First-principles data

At the ωB97M-V without VV10//ωB97X-D3(BJ) level, gaseous SiMe2(NH2)2 (name: diaminodimethylsilane) shows a dipole moment of 0.08 D.
According to scalar-relativistic r²SCAN, a neutral V atom interacting with a neutral Rb atom in vacuum (lowest-energy state found, μ > 0 for Rb(δ+) polarity) has a dipole moment (2 Å apart) of 5.47 D, a dipole moment (2.2 Å apart) of 5.48 D, a dipole moment (2.4 Å apart) of 5.47 D, a dipole moment (2.6 Å apart) of 5.63 D and a dipole moment (2.8 Å apart) of 5.75 D.
At the ωB97M-V without VV10//ωB97X-D3(BJ) level, gaseous B(NMe3) (name: (trimethylamine)boron) shows a dipole moment of 6.19 D.
According to ωB97M-V without VV10//ωB97X-D3(BJ), gaseous SiCl3(NH3) (name: amminetrichlorosilicon) has a dipole moment of 5.18 D.
At the scalar-relativistic r²SCAN level, a neutral Cu atom interacting with a neutral I atom in vacuum (lowest-energy state found, μ > 0 for I(δ+) polarity) shows a dipole moment (1.3 Å apart) of -1.45 D, a dipole moment (1.4 Å apart) of -1.91 D, a dipole moment (1.5 Å apart) of -2.23 D, a dipole moment (1.6 Å apart) of -2.48 D, a dipole moment (1.8 Å apart) of -2.87 D and a dipole moment (2 Å apart) of -3.22 D.
According to scalar-relativistic r²SCAN, an isolated pair of neutral Mo and Xe atoms (lowest electronic state found, positive if the Xe end is positive) has a dipole moment (0.35 Å apart) of -4.07 D, a dipole moment (0.4 Å apart) of -4.13 D, a dipole moment (0.45 Å apart) of -3.70 D, a dipole moment (0.5 Å apart) of -3.57 D, a dipole moment (0.6 Å apart) of 1.00 D and a dipole moment (0.7 Å apart) of -0.34 D.
According to ωB97X-D3(BJ), gaseous WO(SiH3)(OH)Cl2 has a dipole moment of 2.57 D.
According to scalar-relativistic r²SCAN, a neutral Ca atom interacting with a neutral Au atom in vacuum (lowest-energy state found, μ > 0 for Au(δ+) polarity) has a dipole moment (0.7 Å apart) of -2.92 D, a dipole moment (0.8 Å apart) of -2.28 D, a dipole moment (0.9 Å apart) of -2.64 D, a dipole moment (1 Å apart) of -3.40 D, a dipole moment (1.1 Å apart) of -4.27 D and a dipole moment (1.2 Å apart) of -5.03 D.
According to scalar-relativistic r²SCAN, a neutral H atom interacting with a neutral Ta atom in vacuum (lowest-energy state found, μ > 0 for Ta(δ+) polarity) has a dipole moment (1.3 Å apart) of 1.14 D and a dipole moment (1.4 Å apart) of 1.23 D.
According to PBE0-D3(BJ), gaseous HfCl3 has a dipole moment of 0.00 D, a HOMO energy of -6.13 eV, a calculated HOMO-LUMO gap of 3.63 eV, a zero-point energy of 8.3 kJ/mol and a standard entropy at 298 K of 347 J/(mol K).
According to ωB97X-D3(BJ), gaseous SiH2ClNHC(CH3)3 has a dipole moment of 2.38 D.
According to PBE0-D3(BJ), gaseous AsCl has a dipole moment of 1.28 D, a HOMO energy of -6.75 eV, a calculated HOMO-LUMO gap of 3.81 eV, a zero-point energy of 2.6 kJ/mol, a standard entropy at 298 K of 248 J/(mol K) and a harmonic wavenumber of the strongest infrared band of 428 cm-1.
At the scalar-relativistic r²SCAN level, an isolated pair of neutral Ne and Tl atoms (lowest electronic state found, positive if the Tl end is positive) shows a dipole moment (2 Å apart) of -1.68 D, a dipole moment (2.2 Å apart) of -1.19 D, a dipole moment (2.4 Å apart) of -0.81 D, a dipole moment (2.6 Å apart) of -0.54 D, a dipole moment (2.8 Å apart) of -0.35 D and a dipole moment (3 Å apart) of -0.23 D.
At the PBE0-D3(BJ) level, gaseous BMe2I shows a dipole moment of 1.95 D, a HOMO energy of -7.23 eV, a calculated HOMO-LUMO gap of 6.09 eV, a zero-point energy of 202.5 kJ/mol, a standard entropy at 298 K of 340 J/(mol K) and a harmonic wavenumber of the strongest infrared band of 1054 cm-1.
According to ωB97M-V without VV10//ωB97X-D3(BJ), gaseous SiHF2I (name: difluoroiodosilane) has a dipole moment of 1.20 D.
At the ωB97M-V without VV10//ωB97X-D3(BJ) level, gaseous MoO2F (name: fluorodioxomolybdenum) shows a dipole moment of 1.97 D.
At the scalar-relativistic r²SCAN level, a neutral Zr atom interacting with a neutral In atom in vacuum (lowest-energy state found, μ > 0 for In(δ+) polarity) shows a dipole moment (2.2 Å apart) of -1.97 D, a dipole moment (2.4 Å apart) of -2.32 D and a dipole moment (2.6 Å apart) of -2.51 D.
According to PBE0-D3(BJ), gaseous TiCp2HCl has a dipole moment of 3.58 D, a HOMO energy of -6.60 eV, a calculated HOMO-LUMO gap of 4.76 eV, a zero-point energy of 471.4 kJ/mol, a standard entropy at 298 K of 432 J/(mol K) and a harmonic wavenumber of the strongest infrared band of 817 cm-1.
According to ωB97M-V without VV10//ωB97X-D3(BJ), gaseous CuF(OH) (name: fluoro(hydroxo)copper) has a dipole moment of 2.67 D.
At the rev-vdW-DF2 level, gaseous Ru(C5Me5)(C6H5BN) (C6H5BN has SMILES N#CB1C=CC=C[CH-]1) (from the crystal with space group P21/c, 4 formula units per primitive cell) shows a dipole moment of 7.98 D, a mean Ru-B bond length of 2.308 Å and a mean Ru-C bond length of 2.206 Å.
At the rev-vdW-DF2 level, gaseous Zr(C13H21)(Me)3 (C13H21 has SMILES CC(C)(C)c1cc[c-](C(C)(C)C)c1) (from the crystal with space group P21/c, 4 formula units per primitive cell, hypothetical packing copied from the Hf analogue) shows a dipole moment of 1.68 D and a mean Zr-C bond length of 2.425 Å.
According to ωB97M-V without VV10//ωB97X-D3(BJ), gaseous GaCl2(NEt2) (name: dichloro(diethylamido)gallium) has a dipole moment of 2.85 D.
At the PBE0-D3(BJ) level, gaseous Ge(iPrCp)2 shows a dipole moment of 0.57 D, a HOMO energy of -5.94 eV, a calculated HOMO-LUMO gap of 5.52 eV, a zero-point energy of 881.0 kJ/mol, a standard entropy at 298 K of 574 J/(mol K) and a harmonic wavenumber of the strongest infrared band of 804 cm-1.
At the ωB97M-V without VV10//ωB97X-D3(BJ) level, gaseous MoCl4(NEtMe) (name: tetrachloro(ethylmethylamido)molybdenum) shows a dipole moment of 6.32 D.